DFT results

Crystal & System & Theory & Remark & Result \\
\hline
InGaZnO4 quenched into the amorphous state at 270 K ps⁻¹ & O atom (neighbours Ga at 1.90 Å (which has 4 O), Ga at 1.95 Å (4 O), Zn at 2.09 Å (4 O), In at 2.27 Å (2 O); 2.98 Å from the defect) at an O vacancy holding one H (charge -1; as H on metal; the missing O was bonded to 2 In and 2 Zn; nearest metals Zn at 1.7 Å, Zn at 1.9 Å, In at 2.7 Å, In at 2.7 Å and Ga at 3.2 Å) & LAK on r2SCAN geometries & such values missed their lab check; a learned potential made the glass; metals trap two of the electrons, and in HSE06 such forms are almost never as stable as charge +1; includes a lasting rearrangement of the glass & quadrupole coupling C_Q of ¹⁷O 2.69 MHz; field-gradient asymmetry η 0.42 \\
amorphous SiO2 with 4.1 OH per nm² & Zr atom (in C4H12N2Zr; bonded to 2 N, and to 2 O of the surface) of the adsorbed product of the step O-H* + O-Zr(NMe2)3* → (O)2Zr(NMe2)2* + HNMe2 (earlier: Zr(NMe2)4 binds at O-H and loses NMe2 as HNMe2), coverage 0.69 per nm² & HSE06 ΔSCF on r2SCAN+rVV10 geometries & not checked against measurements; one small patch, and a learned potential made the glass; the surface is metastable, as it has a lower form; the product may have lower forms; less sure for a transition metal in a compound & core-level Zr 3d5/2 binding-energy shift (relative to Zr bonded to 4 N in gaseous Zr(NMe2)4) 1.56 eV \\